Simulation summary

Compound	Space group	System	Functional	Remark	Result
Hf2ZrS4Se2	P3m1	Br substituting for Se (next to 3 Hf), 1 in 8	HSE06+D3(BJ)	-	calculated E_LUMO − E_HOMO 0.000 eV
ScAlN2	P2/m	neutral N vacancy (site 2 of 4), 48-atom cell	HSE06	-	calculated E_LUMO − E_HOMO 0.000 eV
FeSi-type RuGe	-	Be-on-Ru substitution (Be_Ru), 6.25% Be	r²SCAN+rVV10	-	calculated E_LUMO − E_HOMO 0.118 eV
Mo3Zn2N	P4132	-	HSE06	-	calculated E_LUMO − E_HOMO 0.000 eV
rock-salt PbPo	-	neutral Pb on the Po site (Pb_Po), 32-atom cell	r2SCAN	-	calculated E_LUMO − E_HOMO 0.000 eV
Cd4Hg2S5Se	P3m1	-	optB86b-vdW	-	calculated E_LUMO − E_HOMO 0.000 eV
Ga5Al3N7P	P3m1	-	WC	-	calculated E_LUMO − E_HOMO 0.000 eV
Ca3Fe3Si2SbO14	P321	neutral Sb on the Fe site (Sb_Fe), 46-atom cell	PBE0-1/3	not the ground state	calculated E_LUMO − E_HOMO 1.808 eV; total spin magnetic moment of the cell 23 Bohr magnetons; maximum site-projected spin moment 4.144 Bohr magnetons
SnGe5Si8	Imm2	-	TM	-	calculated E_LUMO − E_HOMO 0.072 eV
Ga7AlP6As2	Cmm2	neutral P vacancy (site 3 of 3), 32-atom cell	PBEsol	-	calculated E_LUMO − E_HOMO 0.000 eV
UBi2O6	P-3m1	Pb-on-Bi substitution (Pb_Bi), 1 in 8	DD-RSH-CAM	-	calculated E_LUMO − E_HOMO 1.457 eV; total spin magnetic moment of the cell 1 Bohr magnetons; maximum site-projected spin moment 0.315 Bohr magnetons
TiSi6C7	Imm2	B-on-C substitution (B_C) (site 2 of 4), 14.3% B	GFN1-xTB (tight binding)	-	calculated E_LUMO − E_HOMO 0.000 eV
Cu2HgSiSe4	Pmn21	Ca substituting for Cu, 1 in 8	LDA	-	calculated E_LUMO − E_HOMO 0.000 eV
HgPF6Br	-	In substituting for Hg in a sheet, 25% In	HSE06	-	calculated E_LUMO − E_HOMO 0.000 eV
kesterite Cu2ZnGeTe4	-	Na-on-Cu substitution (Na_Cu) (site 2 of 2), 1 in 8	PBE0+SOC	-	calculated E_LUMO − E_HOMO 1.240 eV
K2TaNbO6	Cm	neutral K vacancy defect (v_K) (site 1 of 2), 30-atom cell	HSE06	-	calculated E_LUMO − E_HOMO 0.000 eV; maximum site-projected spin moment 0.084 Bohr magnetons
Na2IrF6	P-31m	-	HISS	-	calculated E_LUMO − E_HOMO 3.272 eV; maximum site-projected spin moment 0.667 Bohr magnetons
ScAsS3	Pnma	Sn substituting for As, 1 in 8	HSE06+D3(BJ)	-	calculated E_LUMO − E_HOMO 0.590 eV; total spin magnetic moment of the cell 1 Bohr magnetons; maximum site-projected spin moment 0.268 Bohr magnetons
SiGe	P6_3mc	-	WC	-	calculated E_LUMO − E_HOMO 0.177 eV
In5Ga3Se4S4	P3m1	neutral In vacancy defect (v_In) (site 1 of 5), 48-atom cell	HSE06+D3(BJ)	doubtful: a missing or small moment may come from starting with too little spin, or none	calculated E_LUMO − E_HOMO 0.000 eV
GaAl3P2Sb2	Amm2	Pb-on-Ga substitution (Pb_Ga), 1 in 4	HSE06	-	calculated E_LUMO − E_HOMO 0.000 eV
WMo2SnS8	P-6m2	-	GFN1-xTB (tight binding)	doubtful: it relaxed to a cell whose proportions differ from the given one's by over 8%	calculated E_LUMO − E_HOMO 0.158 eV
TiMnPtAl	F-43m	Co-on-Pt substitution (Co_Pt), 1 in 8	r2SCAN	-	calculated E_LUMO − E_HOMO 0.123 eV
BaAgF5	P-1	O-on-F substitution (O_F) (site 2 of 5), 1 in 20	r2SCAN	-	calculated E_LUMO − E_HOMO 1.248 eV